DFT results

crystal; space group; case; theory; remark; result
iron; I4/mmm; Pb_Fe, 1 of 36 replaced; GGA-PBEsol; doubtful; spin polarisation near the Fermi level -1.36 %
Ag1 Cr1 S4 Ti1; P2/m; neutral Cr_Ti, periodic cell with 28 atoms; HSE06; doubtful: the moment doesn't fit the electron count, so bands are partly filled on this k-mesh; "calculated max. energy gap near E_F 0.804 eV; calculated electronic gap between occupied and empty levels 0.000 eV; net spin magnetization integrated over the cell 14.75 Bohr magnetons; largest local magnetic moment (spin contribution) 3.029 Bohr magnetons"
(1 0 0)-oriented Mg3 S1 Se2 surface; Immm; 9.5 Å thick film; BEEF-vdW; -; ionization energy 5.13 eV
Tl3CoCl5; I4/mcm; neutral Tl vacancy (10-fold site), 36-atom cell, from the pure elements; HSE06; doubtful: it includes the strain energy of another functional's geometry; E_f 3.08 eV
CuAl2-type Ta2Ni; I4/mcm; (100) surface, 12.3 Å film; EAM (force field); -; surface energy σ 2.49 J m⁻²
Ag2 F6 Ga1 Pd1; P1̄; neutral Pd_Ag, pure-element reservoirs, 30-atom supercell; GGA-PBEsol; -; E_f 1.11 eV
La1 O2 Sb1 Y1; I4mm; C_O, 1 of 10 replaced; BEEF-vdW; -; mean density of states in a window of roughly ±0.4 eV centred on E_F 0.358 states/eV per atom
(112̄0)-oriented Ag1 Ge2 La2 Pd1 surface; P6̄m2; 6.6 Å thick film; r²SCAN; -; surface energy σ 1.25 J m⁻²
Au1 Bi1 Pd1 Sn1; P3m1; -; r²SCAN; -; "length of lattice vector a 4.321 Å; c lattice constant 5.655 Å; density ρ 11.46 g cm⁻³; nearest-neighbor distance averaged over all atoms 2.785 Å; minimum distance between any two atoms 2.754 Å"
(1 0 0)-oriented Ca3 Hf2 N6 Ta1 surface; C2/m; 20.8 Å thick film; PET-OMat-S (machine-learned potential); -; surface energy σ 0.91 J m⁻²
Pt4Cu3AgBi8; P-3m1; -; GGA-PBEsol; -; "mean density of states in a window of roughly ±0.4 eV centred on E_F 0.405 states/eV per atom; energy relative to the composition-weighted average of PtAgBi₂ and PtCuBi₂ in their P3̄m1 forms 10.57 meV atom⁻¹"
ordered Ba₀.₅Sr₀.₅Ge; Pmc2₁; neutral v_Sr, pure-element reservoirs, 32-atom supercell; r²SCAN; -; E_f 1.93 eV
Au1 Mg1 Pd1 Pt1; Pmmm; neutral v_Au, periodic cell with 32 atoms; rev-vdW-DF2; -; mean density of states in a window of roughly ±0.4 eV centred on E_F 0.608 states/eV per atom
Ca4In2O; I41/amd; (001) surface, 6.8 Å film; MACE-MPA-0 (machine-learned potential); -; surface energy σ 0.58 J m⁻²
Ag1 Au3 Ca4 Pb8; I4̄2m; -; PET-OMat-S (machine-learned potential); doubtful: it relaxed to a cell whose proportions differ from the given one's by over 8%; E_form -0.38 eV atom⁻¹
As1 Cd1 P1 Si1; I2₁2₁2₁; neutral As_P, periodic cell with 32 atoms; HSE06; -; "calculated max. energy gap near E_F 1.839 eV; calculated electronic gap between occupied and empty levels 1.839 eV"
Sc2ZrCo3; P-3m1; -; r²SCAN; -; "length of lattice vector a 4.470 Å; c lattice constant 10.95 Å"
Ni2AgSn4; C2/m; -; GGA-PBEsol; -; cell volume per atom 19.5 A^3/atom
Pd5 Sn2; C2/c; -; GGA-PBEsol; -; mean density of states in a window of roughly ±0.4 eV centred on E_F 0.383 states/eV per atom
Co1 Ir1 Mn4 Si2; P4̄m2; Fe_Ir, 1 of 4 replaced; GGA-PBEsol; -; "length of lattice vector a 3.981 Å; c lattice constant 5.631 Å; average distance from the dopant site to its 8 nearest neighbors 2.398 Å; ΔV_atom/V_atom -1.501 %"
CsHgFCl2; P21/m; -; HSE06; -; "calculated max. energy gap near E_F 4.063 eV; calculated electronic gap between occupied and empty levels 4.063 eV"
Ru1 Si3 Sr1; I4mm; -; PET-OMAD-S (machine-learned potential); -; "elastic stiffness c44 49.84 GPa; ν_H 0.325"
Bi5 Sb7; Cm; -; HSE06; -; calculated electronic gap between occupied and empty levels 0.042 eV
Co3 Se2 Sn2; R3̄m; -; GGA-PBEsol; -; "mean density of states in a window of roughly ±0.4 eV centred on E_F 0.645 states/eV per atom; spin polarisation near the Fermi level 7.90 %; largest local magnetic moment (spin contribution) 0.290 Bohr magnetons"